Calculated properties

According to r²SCAN with HSE06 band edges, a Mg dopant on a Cu site in GaCuSeS in I2_12_12_1 (under the most favorable growth conditions for the defect) has a ΔH_f (E_F = E_VBM + E_g/2) of 0.58 eV.
According to r²SCAN with HSE06 band edges, an Al dopant on a Si site in orthorhombic ruthenium sesquisilicide (8d site (0.18, 0.06, 0.59), growth conditions most favorable to the defect) has an E_f(q = 0, E_F = E_VBM) of 0.83 eV and an E_f(q = -1, E_F = E_VBM) of 0.83 eV.
According to DFT (r2SCAN), a (0001)-oriented surface of Ga2Au2MgSr in P-3m1 (outermost layer a half layer of Sr, subsurface Ga) has a Sr surface-atom displacement along the outward normal, referenced to the slab center of -0.32 angstrom.
At the r²SCAN with HSE06 band edges level, interstitial Cu in Cu3PSe3S in Cm (in the growth that favours it most) shows an E_f(q = +1, E_F = E_VBM) of 0.78 eV, an E_f(q = 0, E_F = E_VBM) of 1.69 eV and an E_f(q = -1, E_F = E_VBM) of 3.09 eV.